Calculated properties

Task: estimate the LDA result for Hf3ZrS6Se2 (Pm, #6) (remark: doubtful: the gap is so narrow that the bands may be inverted).
Answer: hole mass (harmonic mean over directions) 0.478 m_e

Task: estimate the r2SCAN+rVV10 result for CaSrTi2O6 (Pmm2, #25) (in the unit cell of CaSrHf2O6) (remark: doubtful).
Answer: hole mass (harmonic mean over directions) 1.799 m_e

Q: What does PBE give for Sn2ZrTiO6 (Pmm2) (remark: doubtful)?
A: The hole mass (harmonic mean over directions) is 0.550 m_e.

Task: estimate the rSCAN result for Pb3CdSe4 (C2/m) (+1.5% biaxial strain in the (100) plane).
Answer: hole mass (harmonic mean over directions) 0.256 m_e, energy relative to the unstrained cell 2.832 meV/atom and mean in-plane stress, positive in tension 1.089 GPa